PtCs2Te2 (C2/m, No. 12) / r²SCAN+rVV10 / crystal density 6.34 g/cc / cohesive energy per atom 3.50 eV/atom
TaGaAl2 (I-4m2) / DFT (r2SCAN) / mean atomic volume 16 Å^3/atom
Hf22TaNbO24N16 (Pm) / r²SCANh / computed bandgap 1.5 eV
W3Mg2Rb2O12 (P213, No. 198), (1 0 0) slab / DFT (r2SCAN) / ionization energy 6.8 eV